Computed values

crystal	space group	case	functional	result
zinc-blende GaSb	F-43m	Te on Sb's site next to Te on Sb's site	r²SCAN	lowest energy found relative to the nearest pair (charge +2, 6.13 Å apart) -0.07 eV
Sr2ZnPdO5	Cmc21	Zn vacancy	HSE06	transition level above valence band (+2/+1) 0.26 eV; transition level below conduction band (+2/+1) 1.65 eV; transition level above valence band (+1/0) 0.46 eV; transition level below conduction band (+1/0) 1.46 eV; transition level above valence band (0/-1) 1.08 eV; transition level below conduction band (0/-1) 0.84 eV